Computed values

CuAgGeSeTe₂ (P2₁, No. 4) | r2SCAN | atomic volume 27.1 Å³/atom
SnSi6C (P-42m), -2.4% biaxial strain in the (001) plane | PBEsol | atomic volume 18.0 Å³/atom